bare W(110) surface relative to amorphous SiO₂ with 4.1 OH nm⁻², initial uptake of TaCl5 after the inhibitor aniline (100 Pa; a layer with a one-molecule gap in each cell wherever it stays), P_prec = 10 Pa by transition-state theory on optB88-vdW//r²SCAN+rVV10 (no better than guessing on published processes) (remark: r2SCAN+rVV10 missed its lab check on sticking probabilities; first steps on ideal surfaces, not a film's selectivity; one patch of a glass that a learned potential made; the slab has a lower form; this approach missed its lab check on selectivity; uptake on W(110) may be too high) → decadic logarithm of the uptake rate ratio r(W(110))/r(SiO₂) at 250 °C 0.0, decadic logarithm of the uptake rate ratio r(W(110))/r(SiO₂) at 400 °C 0.1, decadic logarithm of the uptake rate ratio r(W(110))/r(SiO₂) at 550 °C 0.2